Calculated properties

PET-OMat-S (machine-learned potential) predicts that CeMn3B2 (space group P6/mmm) has a volume of 12 Å3/atom.

r2SCAN+D3(BJ) predicts that Sr2N (space group No. 166) has a mass per unit volume of 3.597 g/cm^3, a mean nearest-neighbor separation of 2.590 Å, a unit-cell parameter a of 3.815 Å, a cell length c of 20.80 Å and a mean distance d_avg of the 3 nearest atoms from the Sr site of 2.590 Å. When it is measured, the density is 3.547 g/cm³ (X-ray) and a = 3.857, c = 20.696 Å (anti-CdCl2 type, neutron powder diffraction).

MVS predicts that Ga4Fe4C (space group No. 139) has an electronic density of states near the Fermi level (within about 0.2 eV) of 0.727 states/eV per atom, a spin polarization around the Fermi energy of -58.87 % and a maximum local spin moment of 2.579 Bohr magnetons.

HSE06 hybrid DFT predicts that CdHgZn2Te4 (space group No. 38) (Cm ordering, 46% unlike pairs) has a volume of 32 Å3/atom.